{"compound": "BiLi2NbO6", "space_group": "#148", "system": "(11-20) slab, 10.3-Å-thick slab", "method": "vdW-DF-cx", "computed VBM–CBM gap [eV]": 0.97}
{"compound": "HgPbS2", "space_group": "#160", "system": "(11-20) slab, 8.2-Å-thick slab", "method": "HSE06@PBE", "computed VBM–CBM gap [eV]": 2.17}